DFT results

Task: estimate the MACE-MPA-0 (machine-learned potential) result for orthorhombic NbHf3O8 (Pmm2, no. 25).
Answer: V/N 11.2 Å3/atom

Task: estimate the r²SCAN result for HfZrGe2O8 (Cm).
Answer: avg. NN distance at the Ge site (5 neighbors) 1.890 Å